Calculated properties

## LaYN2 (P4/mmm, #123)
rSCAN results
remark: doubtful: it includes the strain energy of another functional's geometry
energy of mixing ΔE_mix (reference states: LaN and YN, both in space group Fm-3m): 98.31 meV atom⁻¹

## La3YN4 (Pm-3m, #221)
LDA results
remark: doubtful: it includes the strain energy of another functional's geometry
energy of mixing ΔE_mix (reference states: LaN and YN, both in space group Fm-3m): 72.87 meV atom⁻¹